Computed values

According to DFT (r2SCAN), an O atom (bonded to 1 In, 2 Ga and 1 Zn; 2.74 Å from the defect) at an O vacancy (charge +2; the missing O was bonded to 2 In and 2 Ga; nearest metals Ga at 2.2 Å, In at 2.3 Å, Ga at 2.3 Å, In at 2.7 Å and Zn at 3.0 Å) in amorphous InGaZnO₄ (remark: such values missed their lab check; a learned potential made the glass; includes a lasting rearrangement of the glass) has a ¹⁷O C_Q of -3.38 MHz and an asymmetry parameter η of the electric field gradient tensor of 0.86.